hybrid DFT (HSE06) run on Cr4Ga (space group I4/m, no. 87) finished: DOS near EF (about ±0.4 eV) = 0.417 states/eV per atom
DFT-PBEsol run on Cs2PbZn2S4(010) surface (space group C2/m, no. 12), 8.1 Å thin film finished: ionization potential = 4.2 eV
DFT (r2SCAN) run on Hf4CuP (space group P4/mcc, no. 124), zinc at the copper position (Zn(Cu)), substituted fraction x = 1/4 finished: DOS near EF (about ±0.4 eV) = 0.758 states/eV per atom
r2SCAN+rVV10 run on NiTl2OsO6 (space group Fm-3m), Cr substituting for Ni, 1 in 4 (remark: not the ground state) finished: largest on-site spin moment = 2.462 μ_B
DFT-PBEsol run on ScNi4As2 (space group P42/mnm, no. 136), neutral nickel-site vacancy (V(Ni)), 28-atom supercell finished: DOS near EF (about ±0.4 eV) = 0.744 states/eV per atom
rVV10 run on AcFBrI (space group R3m, no. 160), ultrathin sheet, N = 3 layers finished: me* = 0.51 mₑ
vdW-DF-cx run on ScHfIr2 (space group P4/mmm, no. 123) finished: DOS near EF (about ±0.2 eV) = 0.497 states/eV per atom, ⟨vF⟩ = 4.934 10⁵ m/s
hybrid DFT (HSE06) run on TaNi3 (space group R-3m), (0001) surface, 19.2 Å film finished: theoretical band gap = 0.0 eV
DFT (r2SCAN) run on TiNbNi2Zn2, (10-10) film, about 15 Å thick finished: DOS near EF (about ±0.2 eV) = 0.683 states/eV per atom
SevenNet-l3i5 (machine-learned potential) run on Zr3Mn2Au (space group P4/mmm, no. 123) finished: polycrystalline shear modulus in the Voigt-Reuss-Hill approximation = 17.30 GPa, Hill-averaged Young's modulus = 49.69 GPa, elastic stiffness constant C11 = 179.2 GPa, elastic stiffness constant C12 = 100.5 GPa, elastic stiffness constant C13 = 110.8 GPa, elastic stiffness constant C33 = 170.4 GPa
optB88-vdW run on ZrSi2 (space group C2/c, no. 15), tungsten at the zirconium position (W(Zr)), substituted fraction x = 1/10 finished: DOS near EF (about ±0.4 eV) = 0.338 states/eV per atom
hybrid DFT (HSE06) run on ScTi5N6 (space group C2/m), neutral N vacancy (site 1 of 2), 36-atom cell, from the pure elements (remark: doubtful: it includes the strain energy of another functional's geometry) finished: formation enthalpy = 2.8 eV
DFT-PBEsol run on Ca2Ir2In (space group P4/mbm) finished: lowest q = 0 optical phonon frequency ν_opt (minus sign if imaginary) = 49.43 cm-1
DFT (LDA) run on Al2InGa3PAs5 (space group R3, no. 146) finished: hole effective mass (harmonic mean over directions) = 0.144 mₑ
EAM (force field) run on Co2Pt2NiAl (space group P4mm, no. 99) (remark: doubtful: it relaxed to a cell whose proportions differ from the given one's by over 8%) finished: elastic stiffness constant C44 = 72.90 GPa, Poisson's ratio (Voigt–Reuss–Hill average) = 0.343, polycrystalline P-wave velocity = 4.201 km/s, transverse acoustic velocity vT in polycrystalline form = 2.054 km/s, Debye temperature (elastic) = 291.3 K
DFT-PBEsol run on MgIn9Ga2 (space group P4/mmm, no. 123), thallium at the gallium position (Tl(Ga)), substituted fraction x = 1/4 finished: DOS near EF (about ±0.4 eV) = 0.420 states/eV per atom
HSE12 run on TiHg, (101) film, about 14 Å thick, with Pd for the outermost Hg finished: DOS near EF (about ±0.2 eV) = 0.319 states/eV per atom, spin polarization ratio near the Fermi energy = 3.62 %, largest on-site spin moment = 1.627 μ_B
SevenNet-l3i5 (machine-learned potential) run on Mg12PdIn3 (space group P4/mmm, no. 123), neutral magnesium-site vacancy (V(Mg)) (site 2 of 5), 32-atom supercell, referenced to the pure elements finished: formation enthalpy = 0.6 eV
rev-vdW-DF2 run on Ir4Rh3 (space group Fmmm) finished: DOS near EF (about ±0.4 eV) = 1.092 states/eV per atom
PET-OMAD-S (machine-learned potential) run on HfTiPt9In (space group I4/mmm, no. 139) finished: B0 = 221 GPa
DFT-PBEsol run on Zn25Cd2 (space group C2/m, no. 12), near configuration finished: DOS near EF (about ±0.4 eV) = 0.210 states/eV per atom, pair interaction energy E_int (negative values indicate attraction) = 0.021 eV
DFT-PBEsol run on SrRhNiGa2 (space group I-4m2), Cu substituting for Rh, 1 in 5 finished: DOS near EF (about ±0.4 eV) = 0.491 states/eV per atom
DFT-PBEsol run on NiAs-type TiS, phosphorus at the sulfur position (P(S)), substituted fraction x = 1/18 finished: DOS near EF (about ±0.4 eV) = 0.563 states/eV per atom
r2SCAN+rVV10 run on Ta2RuSi2 (space group C2/m, no. 12) finished: DOS near EF (about ±0.4 eV) = 0.428 states/eV per atom